DFT results

Y2MgB6 (R-3m) | revPBE (remark: doubtful: it includes the strain energy of another functional's geometry) | mixing energy relative to YB₂ and MgB₂ in the P6/mmm structure 29.04 meV atom⁻¹